According to PBEsol, VMoN2 (space group P-3m1) has a resistivity from phonons at 300 K (in the basal plane) of 15.24 μΩ cm, a resistivity from phonons at 300 K (along c) of 20.23 μΩ cm, an electron-phonon coupling constant λ of 0.656 and an electrons' mean free path at 300 K of 4.617 nm.